Computed values

surface step cyclo[CH(SiCl3)CHCHCHCH]* → cyclo[CH(SiCl2)CHCHCHCH]* + Cl* on the Si-terminated C54-TiSi2(111) surface
functional: RPBE//rev-vdW-DF2
E_TS relative to the gas-phase reactant: 1.33 eV

AlN in the flat-layer P6_3/mmc-type hexagonal structure (planarity imposed), with Ca on 4.17% and Ta on 2.08% of cation sites, zero external stress, random alloy modelled by one Al45Ca2TaN48 SQS
functional: r2SCAN+rVV10
remark: not checked against measurements
energy relative to the wurtzite phase: 199.6 meV per formula unit

*CH2CC → *CHCC + *H on the Al/Ni-terminated NiAl(110) facet
functional: optB88-vdW//rev-vdW-DF2
remark: the same calculation in rev-vdW-DF2 missed its lab check
barrier height from the adsorbed reactant to the transition state: 1.30 eV

transfer of an hfac ligand from adsorbed RhO(hfac) to the Rh(211) surface to leave adsorbed RhO, hfac: hexafluoroacetylacetonate
functional: harmonic transition-state theory on RPBE//rev-vdW-DF2
remark: the barrier may be too low, as DFT didn't follow the whole path; the saddle is mainly another motion than the bond's breaking
base-10 logarithm of the forward reaction rate constant in s⁻¹ at 200 °C: 11.2
base-10 logarithm of the forward reaction rate constant in s⁻¹ at 300 °C: 11.6
base-10 logarithm of the forward reaction rate constant in s⁻¹ at 400 °C: 11.9
300 °C reverse rate constant per site at unit coverages, log10(k/s⁻¹): 11.7

near-interfacial V_O in an amorphous Al2O3/SiO2 bilayer, both layers amorphous, interface 2, depth 4.1 Å into a-Al2O3, 3 aluminum neighbors
functional: r2SCAN
remark: one site in one model; a metastable level in HSE06; includes a wider rearrangement of the stack; the carrier is trapped on other atoms nearby; the same calculation in HSE06 missed its lab check
thermodynamic transition level ε(+1/0) relative to the valence band maximum of amorphous Al2O3: 3.41 eV

melt-quenched amorphous InGaZnO4 (quench rate 3 K/ps), In atom (with a share of the trapped electrons; neighbours O at 2.07, 2.14, 2.20, 2.28 and 2.43 Å; nearest metal In at 2.85 Å; 1.89 Å from the defect) at an O vacancy holding one H (charge -1; as H on metal; the missing O was bonded to 3 In; nearest metals In at 1.9 Å, In at 1.9 Å, In at 2.0 Å, Zn at 2.9 Å and Ga at 3.5 Å)
functional: r2SCAN ΔSCF
remark: not checked against measurements; a learned potential made the glass; metals trap two of the electrons, and in HSE06 such forms are almost never as stable as charge +1; includes a lasting rearrangement of the glass; without the cell's charged background, about 0.2 eV higher per unit of positive charge
In 3d core-level binding energy shift relative to the In average in the defect-free film: -0.53 eV

the coincidence interface of Cu(111) with Mo(110), matched at 10:8 surface cells, rotated by 5.3°, Mo strained by 0.3% and -1.7%
functional: r2SCAN
remark: this method missed its lab check; an idealized interface
adhesion work: 3.59 J m-2

•Si≡Si3 defect near the HfSiO4/Si(001) interface, 0.6 Å into the Si from interface 1, the upper (001) face of Si against HfSiO4, total charge 0, reaction: Si• + H2 → Si-H + H
functional: r2SCAN+rVV10
remark: one path at one site in one model; the released atom ends up bonded, not free; the products have a lower arrangement; the same calculation in HSE06 missed its lab check
backward barrier: 0.05 eV
reaction energy, ΔE: 0.98 eV

clean Si(001)-2×1, reaction P(SiH3)3(g) → P(SiH3)2* + SiH3* (dissociative adsorption; the two halves go to the two atoms of one dimer) at whichever two nearby dimer atoms give the lowest path (bare Si and bare Si), 2.36 nm² cell
functional: rev-vdW-DF2//r2SCAN+rVV10
remark: r2SCAN+rVV10 missed its lab check on barriers; a lower path may exist
E_a from the adsorbed state: 0.41 eV
relative energy of the transition state (zero = separated reactants): -1.22 eV
reverse activation barrier E_a(rev): 1.25 eV

anatase TiO2(101) with 7.8 HCl per nm² adsorbed on the clean surface, lateral cell area of 1.16 nm²
functional: r2SCAN+rVV10
remark: from a provisional projection
back-bond strength as mean ICOHP before modification, O–Ti bonds that stay intact at surface O bonding to 1 added H: -5.92 eV
final-state average ICOHP of the unbroken back bonds to Ti of surface O atoms having 1 added H neighbors: -3.85 eV

the gas-phase dissociative ionization e⁻ + GeF4(OH2) → GeF4 + H2O⁺ + 2 e⁻
functional: ωB97M-V//ωB97X-D3(BJ)
remark: not checked against measurements
0 K thermochemical threshold energy: 12.79 eV

Ti in P63/mmc, interstitial fluorine diffusion, highest-D direction, near-isotropic, exposed to F2 at 1 bar, Henrian behavior and no compound precipitation assumed
functional: r2SCAN + harmonic transition-state theory
remark: not checked against measurements; beyond the dilute limit, so only a formal value
base-10 logarithm of the permeability in atoms per meter per second at 100 °C: 51.0
base-10 logarithm of the permeability in atoms per meter per second at 400 °C: 36.6
base-10 logarithm of the permeability in atoms per meter per second at 800 °C: 30.0

amorphous In-Ga-Zn oxide (In:Ga:Zn = 3:1:2), H atom (neighbours In at 1.86 Å (which has 4 O), In at 2.01 Å (5 O); nearest O at 2.75 and 2.77 Å) at an O vacancy holding two H (charge +1; as two H on metals; the missing O was bonded to 2 In, 1 Ga and 1 Zn; nearest metals In at 2.1 Å, In at 2.1 Å, Ga at 2.3 Å, Zn at 2.8 Å and Ga at 3.3 Å)
functional: r2SCAN
remark: a learned potential made the glass; this form is never the stable one in HSE06
s-orbital spin population in the atom's PAW sphere: 0.001 electrons

Hf(OEt)4 adsorbed on bare Co(0001), intact molecule, surface coverage 0.68 nm^-2
functional: vdW-DF2
remark: the same calculation in r2SCAN+rVV10 missed its lab check; counts from the monomer, though the vapour can be largely dimers
adsorption energy E_ads (negative = exothermic): -1.14 eV

Si_Ta in ε-TaN(10-11) (N termination, site depth 0.9 Å)
functional: rev-vdW-DF2
remark: this method missed its lab check on pure metals
substitution energy of Si for Ta relative to bulk Si and bulk Ta: 1.73 eV
E_segr from a like site at 3.3 Å depth to this site (negative if exothermic): -0.87 eV

a-SiO2 with an OH site density of 4.1 sites/nm², reaction O-H* + MoCl5 → O-MoCl4* + HCl at a full inhibitor layer of 2,2,6,6-tetramethyl-3,5-heptanedione (enol) (bound by Hthd + OH* → C11H19O2* + H2O; 1.4 per nm²), less one molecule per cell,, 1.45 nm² slab cell, gas phase at 10 Pa
functional: transition-state theory on rev-vdW-DF2//r2SCAN+rVV10
remark: not checked against measurements; from a constrained structure, not a true saddle; one patch of a glass that a learned potential made; the products lie above the transition state; the slab has a lower form; with estimated vibrations
Arrhenius E_a of the reaction from the adsorbed state at 400 °C: 0.46 eV
log10 of the surface reaction rate constant relative to the adsorbed state, k in s⁻¹, T = 400 °C: 9.7
log10 of the reactive sticking probability at 400 °C: -0.5

reaction Ru(CH3C(O)CHC(CH2)O)(acac)(CO)2* → Ru(acac)(CO)2* + CH3C(O)CHC(CH2)O* on Ru(10-11), acac: acetylacetonate
functional: harmonic transition-state theory on RPBE//rev-vdW-DF2
remark: close to its periodic image, so may depend on the cell's size
base-10 logarithm of the forward reaction rate constant in s⁻¹ at 200 °C: 0.0
base-10 logarithm of the forward reaction rate constant in s⁻¹ at 300 °C: 2.0
base-10 logarithm of the forward reaction rate constant in s⁻¹ at 400 °C: 3.4
300 °C reverse rate constant per site at unit coverages, log10(k/s⁻¹): -4.0

amorphous organosilicate dielectric (SiCOH) with a CH2 bridge fraction of 0.25 (model composition Si32C16O48H32), one NO molecule, at the bottleneck of one simulation cell, centered 1.82 Å from the nearest atom of the unperturbed glass, shortest guest–host contact O···H 2.21 Å
functional: PBE0-D3(BJ) on r2SCAN+rVV10 geometries
remark: not checked against measurements; the glass is a bond-switching model; the search can miss sites where the gas takes an electron or reacts
gas permeation barrier, taken as the maximum insertion energy along the easiest path through the glass with respect to the free gas: 0.12 eV
migration barrier from the lowest-energy site to the highest saddle point on the most favorable path through the glass: 0.37 eV

polar orthorhombic (Pca21) HfO2 with Al on 12.5% of the cation sites and compensating vacancies on 3.12% of the O sites, (111) film at 0% biaxial strain, one quasi-random Hf28Al4O62 cell, single domain, axis 1 the long one and 3 along the polarization as counted from fluorite
functional: PBEsol
remark: not checked against measurements; a more distorted form of the stress-free polar phase is lower
piezoelectric coefficient e33: -2.37 C/m²
piezoelectric coefficient e31: -2.26 C/m²
piezoelectric coefficient e32: -1.75 C/m²
piezoelectric coefficient e15: -0.24 C/m²
piezoelectric coefficient e24: 0.48 C/m²

H_O in a-InZnO (In:Zn = 1:2), Zn–H–Zn bridge in charge state -1, bonds of 1.72 and 1.87 Å, min. H···O separation 2.65 Å
functional: r2SCAN
remark: a learned potential made the glass; this method's wavenumbers just missed their lab check
frequency of the highest harmonic H mode: 1272 cm⁻¹
Bader charge on H: -0.46 e

Lu/Nb co-substituted Pca2₁ ZrO2 (Lu on 3.12% of cation sites, Nb on 3.12% of cation sites), zero external stress, one Zr30LuNbO64 SQS supercell, one domain, index 1 for the long axis and 3 for the polar axis, pointing along P relative to fluorite
functional: r2SCAN
remark: not checked against measurements
piezoelectric coefficient e33: -1.51 C/m²
piezoelectric coefficient e31: -2.12 C/m²
piezoelectric coefficient e32: -1.94 C/m²
piezoelectric coefficient e15: -0.33 C/m²
piezoelectric coefficient e24: 0.76 C/m²

monoanion [In(SO4)2(H2O)4]⁻ in water solution, octahedral, singlet, ligand bound by 2 sulfuryl O; ligand, in any protonation state: sulfate
functional: ωB97M-V/SMD//B3LYP-D4 with no outer waters
intrinsic atomic orbital partial charge on indium: 1.60 e
average IAO charge per SO4 ligand: -1.51 e
average IAO charge per water ligand: 0.11 e
most positive H atomic charge (IAO): 0.435 e

otherwise H-passivated 4H-SiC(0001) surface with bilayer-high steps, reaction CH3* + H* → CH2* + H2(g) (elimination from an adsorbed fragment; the group's H leaves with the other site's H, and its C atom bonds to that site) at an atom of a step's edge and a top atom bonded to it (C-CH3 and Si-H), 2.62 nm² slab cell
functional: r2SCAN+rVV10
R(H-H) in the transition-state geometry, new bond: 0.93 angstrom
d(C–Si) at the TS (bond formed): 2.01 angstrom
transition-state interatomic distance of the C–H bond broken in the reaction: 1.77 angstrom
transition-state interatomic distance of the Si–H bond broken in the reaction: 1.81 angstrom
ν_i(TS), lower bound: 1141 cm⁻¹

rock-salt MgO with 2 Ca for Mg in 16 formula units, one quasi-random cell, stress-free, space group Fmmm, pseudocubic axes a ≤ b ≤ c
functional: PBEsol
remark: the same calculation in PBEsol on the r2SCAN+rVV10 structure missed its lab check
optical dielectric constant along the a axis: 3.33
ε^∞_bb: 3.33
c-axis electronic dielectric constant: 3.33